## InB₃N₂As₂ (space group Pmm2)
PET-MAD-S 1.6+D3(BJ) (machine-learned potential) results
ΔHf: 0.25 eV atom⁻¹

## Zr₃Bi₂As (space group Cmcm)
PBEsol results
lowest optical phonon frequency at Γ (imaginary shown as negative): 42.62 cm⁻¹